DFT results

According to r2SCAN+rVV10, pseudomorphic Co/Os(0001) (2 monolayers) has a workfunction of 4.36 eV, a d_min(first layer–Os_sub) of 2.58 Å, a Bader charge per atom in the first layer of 0.13 e, a layer-resolved Hirshfeld spin moment per atom of the top layer, absolute value of 1.99 μ_B and a top-layer εd relative to EF of -1.76 eV.

According to rev-vdW-DF2, F adlayer on the Si-terminated CoSi2(111) surface (1.12 nm² cell) (remark: the surface itself rearranges; the thin slab's top layer has slid) has a surface work function at 8.1 adsorbates/nm² of 7.00 eV and an average net Bader charge on each adsorbate at 8.1 nm^-2 of -0.84 e.

At the PBEsol on rescaled r2SCAN geometries level, a free-standing 0.18 nm thick (111) film of molybdenum (Im-3m) (2 atomic layers) (remark: this method missed its lab check on elements' work functions; counted from a Fermi level inside its gap) shows a WF of 4.47 eV.

According to r2SCAN+rVV10, a full inhibitor layer of trimethoxy(propyl)silane (bound by Si(nPr)(OMe)3 → SiC5H13O2* + CH3O*) on clean C54-TiSi2(001) (1.57 nm² cell, 1.3 molecules per nm²) (remark: sensitive to the site; the slab has a lower form) has a surface work function of 2.71 eV.

At the r2SCAN+rVV10 level, pseudomorphic Nb/Ru(0001) (3 monolayers) shows a workfunction of 5.32 eV, a d_min(first layer–Ru_sub) of 2.83 Å, a Bader charge per atom in the first layer of 0.30 e, a layer-resolved Hirshfeld spin moment per atom of the top layer, absolute value of 0.00 μ_B and a top-layer εd relative to EF of 0.84 eV.

According to rev-vdW-DF2, an adlayer of atomic P on Rh(111) (1.01 nm² cell) has a surface work function at 13.9 adsorbates/nm² of 5.08 eV, an average net Bader charge on each adsorbate at 13.9 nm^-2 of 0.10 e, a surface work function at 15.9 adsorbates/nm² of 4.85 eV and an average net Bader charge on each adsorbate at 15.9 nm^-2 of 0.07 e.

At the PBEsol on rescaled r2SCAN geometries level, a free-standing 1.15 nm thick (111) film of aluminum (Fm-3m) (5 atomic layers) (remark: this method missed its lab check on elements' work functions) shows a WF of 4.15 eV.

At the PBEsol on rescaled r2SCAN geometries level, a free-standing 1.07 nm diameter [0001] nanowire of tantalum nitride (P-6m2) (24 atoms per repeat, as Ta12N12) (remark: this method missed its lab check on elements' work functions) shows a WF of 4.71 eV.